DFT results

crystal; symmetry; system; functional; remark; result
SiH2Cl/Si-terminated NbSi2(10-12) with an Nb precoverage of 16.9 nm⁻²; -; 1.53 nm² cell; RPBE//rev-vdW-DF2; "the same calculation in rev-vdW-DF2 missed its lab check on clean surfaces; the surface itself rearranges; the layer rearranges into a lower form than its reference; an adsorbed state may be short-lived; the layer is metastable"; "energy of formation from SiH4(g), HCl(g) and H2(g) -2.32 eV; weakening of adsorption relative to the clean surface (positive if weaker) -1.30 eV"
clean Rh(111) single-crystal surface; -; ordered monolayer of the phosphonic acid C12H27O3P (R-PO(OH)2 → RPO3* + H2, R = dodecyl), 3.22 molecules per nm², 1 per cell; optB88-vdW on rev-vdW-DF2 geometries; "this kind of calculation missed its lab check; such changes were mostly too negative; noisy by about 0.05 eV"; ΔΦ -0.78 eV
hexagonal La2O3; -; N replacing O complexed with Si replacing La, charge +2, at a 4-fold site of O, C1 symmetry; HSE06 at r2SCAN's lattice; -; "mean separation of the defect's silicon atom from 3 neighbouring oxygen atoms 1.662 Å; N-O bond distance at the defect site 1.501 Å"
wurtzite AlN; P63mc; B on Al's site next to O on N's site, charge 0, spin 1/2, about Cs symmetry; DD-PBE0 on HSE06 geometries; -; "combined contribution of all aluminum atoms to the net spin magnetisation 0.26 electrons; combined contribution of all boron atoms to the net spin magnetisation 0.49 electrons; combined contribution of all nitrogen atoms to the net spin magnetisation 0.25 electrons; combined contribution of all oxygen atoms to the net spin magnetisation 0.00 electrons"
gas-phase protolysis Pt(CH3)(cod)I + HI → Pt(cod)I2 + CH4; -; cod: 1,5-cyclooctadiene; ωB97X-D3(BJ); -; "newly formed Pt–I bond distance in product 1 2.57 Å; Mayer bond order between the newly bonded Pt and I atoms in the first product 0.82; first product's Hirshfeld charge on platinum 0.32 e; H–C internuclear separation for the new bond in the second-listed product 1.10 Å; Mayer's bond order for the new hydrogen-carbon bond in the second-listed product 1.00"
zinc-blende SiGe; -; Pt replacing Si, an ordered alloy, charge +1, spin 1/2, about C3v symmetry, nucleus: Ge with 3 Si at 2.39 to 2.42 Å and 1 Pt at 2.43 Å, 2.43 Å from the atom with the most spin, mean of 3 alike; DD-PBE0 on HSE06 geometries; sensitive to the k-mesh; Voronoi spin population of the atom 0.038 electrons
orthorhombic Si2 Ti1; Cmcm; Co replacing Si, the lowest of the inequivalent sites, rich limits set by the pure elements or spontaneous vacancies, ignoring other compounds; RPBE on r2SCAN geometries; not checked against measurements; "solution energy of Co under Ti-rich conditions, relative to bulk Co -0.91 eV; solution energy of Co under Si-rich conditions, relative to bulk Co -0.23 eV"
RuAl(110) with 1.0 Cl per nm² on the terrace; -; etch step *RuCl + *Cl → RuCl2(g) (the Ru is an adatom, and takes Cl from the terrace), 1.00 nm² cell; RPBE//r2SCAN+rVV10; "not checked against measurements; a higher saddle may lie on the way; a lower path may exist; its electronic state is in doubt; r2SCAN+rVV10's magnetism here may be an artefact; the open-shell product is less sure"; overall barrier height with desorption, max(E_j − E_i) for state j after state i 3.68 eV
OH-terminated α-Al2O3(0001) with 15.3 bridging OH nm⁻²; -; "band of the bend of OH bonded to two Al and Ru (the 2nd highest in wavenumber of 3 such; one mode per cell) at the reacting site after the step O-H* + Ru(EtCp)2 → O-Ru(EtCp)* + EtCpH, 1.4 nm² cell"; GGA-PBEsol; "not checked against measurements; the product may have lower forms; rough, from few k-points"; IR intensity per cell summed over both in-plane directions 82 km/mol
monoclinic HfO2; P21/c; Lu on Hf's site next to S on O's site, charge +1, on the O site with 3 Hf at 2.04 to 2.14 Å, atom: Lu with 6 O at 2.09 to 2.28 Å and 1 S at 2.69 Å, part of the defect; HSE06 ΔSCF on r2SCAN geometries; such values missed their lab check, which had only other elements; Lu 4d XPS chemical shift vs. Lu on the Hf site (q = -1) 0.90 eV
amorphous In2O3; -; In atom (bonded to 6 O at 2.12 to 2.26 Å), defect-free, quenched sample 5; r²SCAN; "such values missed their lab check, which had only other elements; a learned potential made the glass"; "¹¹⁵In C_Q 192 MHz; EFG asymmetry parameter η 0.70"
cubic C1 Si1; F-43m; in uniaxial strain normal to (100), lateral lattice held; r²SCAN; past the first instability in r2SCAN; "volumetric strain at a tensile strain of 33% 33.0 %; volumetric strain at a tensile strain of 36% 36.0 %; volumetric strain at a tensile strain of 39% 39.0 %; volumetric strain at a tensile strain of 42% 42.0 %"
ZrO2(-111) (monoclinic, clean surface); -; "C atom (bonded to H, N and 2 C; one of 2 alike) of intact adsorbed SiH3(NiPr2), coverage 0.75 per nm²"; PBEsol ΔSCF on r2SCAN+rVV10 geometries; its lab check passed, but had no case like this; C 1s binding energy (referenced to the vacuum level of the adsorbate-free surface, calibrated to one measured line) 290.32 eV
glassy Ga2O3; -; Ga atom (bonded to 4 O at 1.80 to 1.91 Å), defect-free, quenched sample 6; r²SCAN; "such values missed their lab check; a learned potential made the glass"; "⁷¹Ga quadrupole coupling C_Q (eQV_zz/h) -17.9 MHz; EFG asymmetry parameter η 0.39"
bare In0.5Ga0.5As (110) substrate; -; C atom (bonded to O, and to Ga of the surface) of intact adsorbed CO, coverage 0.69 per nm²; PBEsol ΔSCF on r2SCAN+rVV10 geometries; "not checked against measurements; the alloy is an ordered stand-in; less sure, as electrons probably drifted into a level that the hole pulls down"; ΔBE(C 1s) vs. C bonded to O in CO(g) -4.47 eV
Sr-substituted polar orthorhombic HfO2 with Sr on 3.12% of cation sites, having compensating vacancies on 1.56% and uncompensated vacancies on 1.56% of its O sites; -; stress-free, one quasi-random Hf31SrO62 cell, single domain, axis 1 the long one and 3 along the polarization as counted from fluorite; GGA-PBEsol; not checked against measurements; "elastic stiffness constant C44 86 GPa; elastic stiffness constant C55 83 GPa; elastic stiffness constant C66 117 GPa"
amorphous ternary oxide containing gallium and zinc in a mole ratio of 2 to 1; -; "Ga atom (neighbours O at 1.79, 1.84, 1.86 and 1.92 Å; nearest metal Ga at 2.86 Å; 3.55 Å from the defect) at an O vacancy (charge +2; the missing O was bonded to 3 Ga; nearest metals Ga at 2.0 Å, Ga at 2.5 Å, Ga at 3.1 Å, Ga at 3.5 Å and Ga at 3.5 Å)"; HSE06 on r2SCAN geometries; "such values missed their lab check; a learned potential made the glass; the sign means little, as η is near 1"; "⁷¹Ga quadrupole coupling C_Q (eQV_zz/h) -21.9 MHz; EFG asymmetry parameter η 0.94"
zircon-type ZrSiO4; -; B at an interstitial site; r2SCAN with HSE06 band edges; "a lower state may be missing; a charge may not be stable"; "no-phonon line energy for hole trapping by the defect in charge state -2 5.39 eV; reorganization energy for hole capture by the q = -2 defect 1.30 eV; emission FWHM at room temperature for hole capture in charge state -2 0.76 eV"
the reaction AlH2(acac)* → AlH2* + acac* on Al-terminated NiAl(100); -; acac: acetylacetonate; harmonic transition-state theory on optB88-vdW//rev-vdW-DF2; the same calculation in rev-vdW-DF2 missed its lab check on barriers; "common logarithm of the rate constant of the back reaction in s⁻¹ per site, at 300 °C and unit coverages 6.4; log10 of the reactive sticking probability at 300 °C 0.0"
In2O3 (Ia-3) with Br on 2.08% of the O sites (9.5×10²⁰ cm⁻³); -; periodic array of neutral dopants, at the undoped r2SCAN lattice, no spin-orbit coupling; LAK on r2SCAN geometries; not checked against measurements; Fermi energy measured from the bottom of the conduction band in the dopant-free host with as many added electrons and a uniform neutralizing background 1.174 eV
amorphous ternary oxide containing indium and gallium in a mole ratio of 3 to 1; -; "In atom (bonded to 6 O; 3.27 Å from the defect) at interstitial H (charge -1; as a hydroxyl; nearest metals Ga at 2.7 Å, Ga at 2.7 Å, In at 2.8 Å, In at 2.8 Å and Ga at 3.2 Å)"; r²SCAN; "such values missed their lab check, which had only other elements; a learned potential made the glass; metals trap two of the electrons, and in HSE06 such forms are almost never as stable as charge +1; includes a lasting rearrangement of the glass"; "¹¹⁵In C_Q -163 MHz; EFG asymmetry parameter η 0.50"
cubic Y2O3; Ia-3; F on O's site next to Hf on Y's site, charge -2, spin 1, on the Y site with 6 O at a mean 2.28 Å, about C1 symmetry, nucleus: Y with 6 O at 2.28 to 2.35 Å, 3.75 Å from the atom with the most spin; PBEsol on HSE06 geometries; "hardly checked against measurements for such a metal; the orbital term is left out, and may be large; the isotropic part lacks core polarization"; "⁸⁹Y isotropic hyperfine coupling constant -22.1 MHz; axial component b of the ⁸⁹Y hyperfine tensor (where A∥ = a + 2b) -1.02 MHz"
amorphous In-Zn oxide (In:Zn = 1:3); -; "In atom (bonded to 5 O; 2.85 Å from the defect) at interstitial H (charge +1; as a hydroxyl; nearest metals Zn at 2.4 Å, Zn at 2.5 Å, In at 2.6 Å, In at 2.9 Å and Zn at 2.9 Å)"; HSE06 on r2SCAN geometries; "such values missed their lab check, which had only other elements; a learned potential made the glass; includes a lasting rearrangement of the glass"; ¹¹⁵In C_Q 260 MHz
wurtzite BeO; -; B replacing Be complexed with B replacing Be, charge 0, atom: B with 3 O at 1.40 to 1.64 Å and 1 B at 1.73 Å, part of the defect; HSE06 ΔSCF on r2SCAN geometries; such values missed their lab check, which had only other elements; B 1s XPS chemical shift vs. B on the Be site (q = +1) -3.29 eV
cubic diamond (C); -; Al at a substitutional site complexed with B at a substitutional site, charge -1, spin 1/2, about C3v symmetry, nucleus: Al with 3 C at 1.78 Å and 1 B at 1.86 Å, part of the defect, 1.86 Å from the atom with the most spin; DD-PBE0 on HSE06 geometries; -; "²⁷Al C_Q 15.0 MHz; Voronoi spin population of the atom 0.168 electrons"
wurtzite GaN; P63mc; Cd replacing Ga complexed with Fe replacing Ga, charge 0, spin 2, about C1 symmetry, nucleus: N with 3 Ga at 1.95 to 1.97 Å and 1 Fe at 1.96 Å, 1.96 Å from the atom with the most spin; DD-PBE0 on HSE06 geometries; -; "a_iso(¹⁴N) 6.93 MHz; dipolar hyperfine coupling T of ¹⁴N (A∥ = A_iso + 2T) 1.44 MHz; ¹⁴N quadrupole coupling constant e²qQ/h -0.69 MHz; Voronoi spin population of the atom 0.173 electrons"
Ag atom dissolved interstitially in amorphous Zr2Al2O7; -; Fermi level at mid-gap; r2SCAN+rVV10 on r2SCAN geometries; "not checked against measurements; a learned potential made the glass"; ground-state charge state 1 e
β-Si3N4(0001) with 6.0 NH2 and 6.0 NH per nm²; -; band of the symmetric N-H stretch of weakly hydrogen-bonded NH2 bonded to Si (3 modes per cell) at the reacting site before the step N-H* + SiPh(OMe)3 → N-SiPh(OMe)2* + MeOH, 1.5 nm² cell; rev-vdW-DF2; such values missed their lab check in r2SCAN+rVV10; intensity-weighted band center in the harmonic approximation 3391 cm⁻¹
reaction Ir(C2H4)2(Cp)* → Ir(cyclo[CCHCHCHCH])(C2H4)2* + H* on Ir(111) precovered with 1.2 (Cp) per nm²; -; 1.61 nm² cell; rev-vdW-DF2; -; "carbon-hydrogen distance in the activated complex (bond being broken) 1.46 Å; TS imaginary mode frequency with a frozen slab (absolute value) 680 cm⁻¹; net QTAIM charge on the adsorbate in the transition state 0.03 e; zero-point vibrational energy correction to the forward reaction barrier -0.17 eV"
luzonite Ga3AlAs4; -; Ti replacing Ga, an ordered alloy, with the pure elements as reservoirs; r2SCAN with HSE06 band edges; not checked against measurements; "defect formation energy at mid-gap 0.43 eV; stable charge state q at midgap E_F 0.00 e"
zinc-blende CdTe; -; H at an interstitial site; DD-RSH-CAM; this method missed its lab check; "most positive stable charge 1 e; lowest charge state that is stable -1 e"
amorphous ternary oxide containing indium and gallium in a mole ratio of 1 to 1; -; "O atom (bonded to 3 In and 1 Ga; to 2 In and 1 Ga without the defect; 3.78 Å from the defect) at an O vacancy (charge +2; the missing O was bonded to 3 In and 1 Ga; nearest metals In at 2.3 Å, Ga at 2.4 Å, In at 2.6 Å, In at 2.8 Å and In at 3.8 Å)"; HSE06 on r2SCAN geometries; "such values missed their lab check; a learned potential made the glass"; ¹⁷O quadrupole coupling C_Q (eQV_zz/h) -3.22 MHz